Simulation summary

We ran PBEsol on ZrCs₂F₄Br₂ (space group P4/mmm) and found that its lowest optical phonon frequency at Γ (imaginary shown as negative) is 34.25 cm⁻¹.

We ran SevenNet-0 (machine-learned potential) on AlGaNAs (space group P3m1) (+2% biaxial (0001) strain at constant perpendicular cell length) and found that its lowest optical phonon frequency at Γ (imaginary shown as negative) is 87.90 cm⁻¹.